Calculations on LiCuMnO4 (#74) with r2SCAN yield an elastic shear modulus of 70 GPa and a tensile modulus of 181 GPa.
Calculations on Ca5Ge2Bi (#140) with r2SCAN+rVV10 yield an elastic shear modulus of 33 GPa and a tensile modulus of 79 GPa.
With r2SCAN, we obtain for Bi7Al8W(BO3)16 (C2) an elastic shear modulus of 21 GPa and a tensile modulus of 52 GPa.
With r2SCAN, we obtain for CaMgPt2P2 (P-3m1) an elastic shear modulus of 22 GPa and a tensile modulus of 61 GPa.
Calculations on Li3Mn3Ti2O10 (#2) with r2SCAN+U yield an elastic shear modulus of 66 GPa and a tensile modulus of 165 GPa.
With r2SCAN, we obtain for UIr3 (Pm-3m) an elastic shear modulus of 134 GPa and a tensile modulus of 347 GPa.
Calculations on YAlSe3 (Pm) with r2SCAN+rVV10 yield an elastic shear modulus of 19 GPa and a tensile modulus of 47 GPa.
Calculations on Ca3Ta2O8 (I41/a) with r2SCAN yield an elastic shear modulus of 62 GPa and a tensile modulus of 161 GPa.